First-principles data

Crystal; Space group; Case; Functional; Remark; Result; experimental value
tetragonal As2CsCuGa; #115; -; DFT-LDA; doubtful; density of states within about 0.2 eV of the Fermi energy 0.218 states/eV per atom; -
cubic MgSc; #221; on the lattice of MgEr; DFT (PBEsol); -; "density of states within about 0.2 eV of the Fermi energy 1.357 states/eV per atom; mean magnitude of the group velocity on the Fermi surface 3.051 10⁵ m/s"; -
face-centered cubic tantalum; -; -; DFT (PBEsol); -; "density of states within about 0.2 eV of the Fermi energy 1.198 states/eV per atom; mean magnitude of the group velocity on the Fermi surface 5.749 10⁵ m/s"; -
rhombohedral CHfP3Ti3; #160; -3% uniaxial strain along [0001]; revPBE; -; "density of states within about 0.2 eV of the Fermi energy 0.513 states/eV per atom; E_strained − E_unstrained 7.231 meV per atom; longitudinal stress in uniaxial tension (+) or compression (−) -5.036 GPa"; -
TiSi2; I4/mmm; -; DFT (PBE); -; "density of states within about 0.2 eV of the Fermi energy 0.764 states/eV per atom; mean magnitude of the group velocity on the Fermi surface 4.365 10⁵ m/s"; -
hexagonal AgInNi; #194; -; RPBE; -; density of states within about 0.2 eV of the Fermi energy 0.577 states/eV per atom; -
trigonal Al3CuNi; #156; -; BLYP; -; density of states within about 0.2 eV of the Fermi energy 0.203 states/eV per atom; -
Hf2TaS5Se; P3m1; +2% uniaxial strain along [1-100]; PBE+D3(BJ); -; "density of states within about 0.2 eV of the Fermi energy 0.291 states/eV per atom; E_strained − E_unstrained 3.370 meV per atom; longitudinal stress in uniaxial tension (+) or compression (−) 2.659 GPa"; -
orthorhombic C3Ta2V; #71; +0.75% biaxial strain in the (100) plane; rev-vdW-DF2; -; density of states within about 0.2 eV of the Fermi energy 0.417 states/eV per atom; -
trigonal N2TaW; #156; +2% uniaxial strain along [0001], other dimensions held; DFT (PBE); -; "density of states within about 0.2 eV of the Fermi energy 0.827 states/eV per atom; mean magnitude of the group velocity on the Fermi surface 2.510 10⁵ m/s; E_strained − E_unstrained 8.250 meV per atom; longitudinal stress in uniaxial tension (+) or compression (−) 10.33 GPa"; -
tetragonal Al5Ni2; #139; -1.2% uniaxial strain along [110]; DFT-LDA; -; "density of states within about 0.2 eV of the Fermi energy 0.313 states/eV per atom; longitudinal stress in uniaxial tension (+) or compression (−) -1.852 GPa"; -
cubic SRO; #221; -; DFT (PBEsol); not the ground state; "density of states within about 0.2 eV of the Fermi energy 0.569 states/eV per atom; spin polarization P close to the Fermi level 7.47 %; largest local spin magnetic moment μ_spin 1.038 μ_B"; SrRuO3 (perovskite, Pnma): ordered moment 1.4 μB (for Ru, neutron diffraction)
orthorhombic As2Ga4NP; #25; -; PBEsol+D3; -; density of states within about 0.2 eV of the Fermi energy 0.192 states/eV per atom; -
trigonal ordered TiS1.5Se0.5; #156; -; DFT-LDA; doubtful; density of states within about 0.2 eV of the Fermi energy 0.344 states/eV per atom; -
rhombohedral Cr3Mo3Sn2; #155; -; r2SCAN meta-GGA; -; density of states within about 0.2 eV of the Fermi energy 0.759 states/eV per atom; -
cubic Co3Ir; #221; on the lattice of TiCo3; DFT (PBEsol); doubtful; "density of states within about 0.2 eV of the Fermi energy 1.516 states/eV per atom; spin polarization P close to the Fermi level -6.47 %"; -
tetragonal BaGe2Mn; #139; -; DFT (PBE); -; "density of states within about 0.2 eV of the Fermi energy 0.704 states/eV per atom; largest local spin magnetic moment μ_spin 2.484 μ_B"; -
PtNiO2; R-3m; -; WC; not the ground state; "density of states within about 0.2 eV of the Fermi energy 0.475 states/eV per atom; spin polarization P close to the Fermi level 69.07 %; largest local spin magnetic moment μ_spin 0.871 μ_B"; -
Zr5C2N3; R-3m; -; DFT-LDA; -; density of states within about 0.2 eV of the Fermi energy 0.254 states/eV per atom; -
rhombohedral cadmium germanium nitride; #160; on the lattice of CdSiN2; PBE+D3(BJ); doubtful; density of states within about 0.2 eV of the Fermi energy 0.073 states/eV per atom; -
Fe2CoPtNi4; Pmmm; -; DFT (PBEsol); -; "density of states within about 0.2 eV of the Fermi energy 0.616 states/eV per atom; spin polarization P close to the Fermi level -46.39 %; largest local spin magnetic moment μ_spin 2.855 μ_B"; -
trigonal Au2InNiSn; #156; -; LAK; -; density of states within about 0.2 eV of the Fermi energy 0.407 states/eV per atom; -
tetragonal Al4Ba; #139; at 4 GPa; WC; -; density of states within about 0.2 eV of the Fermi energy 0.263 states/eV per atom; -
PtPb3Se3Te; P4/mmm; -; DFT (PBEsol); -; density of states within about 0.2 eV of the Fermi energy 0.336 states/eV per atom; -
S6TiWZr; -; two-dimensional structure; GFN1-xTB (tight binding); -; density of states within about 0.2 eV of the Fermi energy 1.480 states/eV per atom; -
PtSi; P4/nmm; -; r2SCAN meta-GGA; -; "density of states within about 0.2 eV of the Fermi energy 0.123 states/eV per atom; G_Hill 87.14 GPa; E_Hill 227.7 GPa; Poisson's ratio νH in the Hill approximation 0.306; isotropic aggregate VP 4.947 km s⁻¹; transverse acoustic velocity vT in polycrystalline form 2.614 km s⁻¹"; -
rock-salt TiN; Fm-3m; -; r2SCAN meta-GGA; -; "density of states within about 0.2 eV of the Fermi energy 0.411 states/eV per atom; mean magnitude of the group velocity on the Fermi surface 7.252 10⁵ m/s; G_Hill 200.0 GPa; E_Hill 490.8 GPa; elastic stiffness constant C11 619.5 GPa; elastic stiffness constant C12 139.9 GPa"; shear modulus 176.2 GPa, Young's modulus 345 GPa, C11 625 GPa (cubic), C12 165 GPa (cubic)
ReMoO6; -; sheet; DFT-LDA; -; density of states within about 0.2 eV of the Fermi energy 0.190 states/eV per atom; -
monoclinic ordered Ta0.25Nb0.75As0.5P0.5; #8; -2% biaxial strain in the (001) plane; revPBE; -; density of states within about 0.2 eV of the Fermi energy 0.163 states/eV per atom; -
S3SeTaW; -; two-dimensional structure; PW91; -; density of states within about 0.2 eV of the Fermi energy 0.483 states/eV per atom; -
WRu2Al; Fm-3m; -; r2SCAN+rVV10; -; "density of states within about 0.2 eV of the Fermi energy 1.005 states/eV per atom; mean magnitude of the group velocity on the Fermi surface 2.512 10⁵ m/s; G_Hill 41.84 GPa; E_Hill 119.6 GPa; elastic stiffness constant C11 284.7 GPa; elastic stiffness constant C12 281.6 GPa"; -
Ti4CrN5; R-3m; at 6 GPa; DFT (PBE); -; "density of states within about 0.2 eV of the Fermi energy 0.423 states/eV per atom; spin polarization P close to the Fermi level -3.89 %; largest local spin magnetic moment μ_spin 2.201 μ_B"; -